Simulation summary

* Ag2 Au1 Co1 in Pmm2: LAK magnetic moment 0.5 μB/atom
* ordered Hf₀.₇₅Zr₀.₂₅O₂ in Pmmm: GGA-PBEsol volume 11 Å³/atom
* V2Te3 in R-3, +2% biaxial strain in the (0001) plane: GGA-PBE lattice constant a 6.992 Å, lattice constant c 18.13 Å, density 6.293 g/cm³, mean distance to the nearest neighbour 2.768 Å, shortest distance from V to its first shell of neighbours 2.765 Å, longest distance from V to its first shell of neighbours 3.050 Å
* AgTaO3 in R-3c, -0.75% uniaxial strain along [0001]: HSE calculated band gap 3.2 eV
* In2 N7 Sc5 in I4/mmm, +2% isotropic strain within the (110) plane: GGA-PBE lattice constant a 3.240 Å, lattice constant c 32.88 Å, density 5.317 g/cm³, mean distance to the nearest neighbour 2.251 Å, shortest distance from In to its first shell of neighbours 2.254 Å, longest distance from In to its first shell of neighbours 2.432 Å
* Ge1 N2 O1 Si1 in P1, ordering with P1 symmetry, 64% of pairs unlike: MACE-MPA-0 (machine-learned potential) energy relative to the Cm order 1.438 meV/atom
* In3Al5N8 in P3m1: GGA-PBEsol hole mass (harmonic mean over directions) 0.594 m_e
* Ge1 N4 Si2 in Cc: r²SCAN (remark: doubtful: it includes the strain energy of another functional's geometry) formation energy -0.9 eV/atom